First-principles data

With DFT (PBEsol), we obtain for a neutral tin vacancy defect (site 1 of 3) in Sn5HgSe6 in No. 12 (36-atom cell) an electronic DOS in a window of about ±0.4 eV centered on the Fermi energy of 0.347 states/eV per atom.